Simulation summary

crystal; case; method; remark; E_ads − E_ads(clean surface), positive if weaker [eV]
NH3 adsorbed on the Mo(110) surface precovered with 1.7 × 10^14 C6H6/cm²; 1.75 nm² cell; r²SCAN+rVV10//rev-vdW-DF2; "the same calculation in rev-vdW-DF2 missed its lab check on clean surfaces; the clean surface's cell may differ in width"; 0.30
CH3OH on Cp-precovered Ru(0001) (1.9 Cp/nm²); 1.59 nm² cell; optB88-vdW//rev-vdW-DF2; "the same calculation in rev-vdW-DF2 missed its lab check on clean surfaces; the clean surface's cell may differ in width"; 0.16